At the HSE06 level, cubic lanthanum arsenide (La₄As) [Pm3̄m] shows a mean atomic volume of 40.1 Å3/atom.
According to HSE06, RbK3AuICl2 [Pm] (remark: doubtful: it includes the strain energy of another functional's geometry) has an energy of mixing ΔE_mix (reference states: Rb₄AuICl₂ and K₄AuICl₂, both in space group P2/m) of 3.520 meV atom⁻¹.
According to PET-OMAD-S (machine-learned potential), rhombohedral magnesium germanium nitride (MgGeN₂) [R3̄m] (uniaxial strain ∥ [112̄0]: +0.5%) has an E_strain of 0.300 meV atom⁻¹ and a uniaxial normal stress (compression negative) of 1.984 GPa.
At the SevenNet-0 (machine-learned potential) level, orthorhombic W-Ni compound WNi₂ [Immm] ((001) plane strained biaxially by -1%) shows a mean atomic volume of 12.4 Å3/atom.